Simulation summary

| formula | symmetry | case | functional | calculated smallest valence-to-conduction band gap at the same k-point [eV] |
|---|---|---|---|---|
| trigonal AlB2P3 | P3m1 | -0.5% uniaxial strain along [0001] | DFT (PBE) | 1.477 |
| gallium(II) selenide | - | 2D slab | HSE06@PBE | 3.104 |